First-principles data

FeIr2Zn (P4/mmm) by MVS => electronic density of states near the Fermi level (within about 0.4 eV) 0.638 states/eV per atom, spin polarisation near the Fermi level -1.46 %, largest on-site spin moment 3.110 μB
CuLi₃Ir₈Ge₄ (I4/mmm, tetragonal) by HSE06 => electronic density of states near the Fermi level (within about 0.4 eV) 0.199 states/eV per atom
ZrPt₄STe₉ (Cm, monoclinic) by HSE06 => electronic density of states near the Fermi level (within about 0.4 eV) 0.167 states/eV per atom
CaCu3Si2 (P63/mmc) by PBEsol => electronic density of states near the Fermi level (within about 0.4 eV) 0.338 states/eV per atom, ΔE relative to P6/mmm -12.40 meV atom⁻¹
LuCo3CuC (P6/mmm), +0.8% uniaxial strain along [0001] by r2SCAN => electronic density of states near the Fermi level (within about 0.4 eV) 0.853 states/eV per atom, strain energy E_s 0.671 meV atom⁻¹, uniaxial stress (tension positive) 2.492 GPa
Rh₂SrBa₃O₉ (P3̄m1, trigonal) by WC => electronic density of states near the Fermi level (within about 0.4 eV) 0.481 states/eV per atom, spin polarisation near the Fermi level -42.43 %, largest on-site spin moment 1.022 μB
Pt₅SSe₈Te (P3m1, trigonal), (0001) biaxial strain, ε = +1.5% by rev-vdW-DF2 => electronic density of states near the Fermi level (within about 0.4 eV) 0.309 states/eV per atom, strain energy E_s 4.757 meV atom⁻¹, mean in-plane stress (negative in compression) 2.527 GPa
Sn₂Zr (I4₁/amd, tetragonal), constrained to the ZrIn₂ lattice by r2SCAN => electronic density of states near the Fermi level (within about 0.4 eV) 0.551 states/eV per atom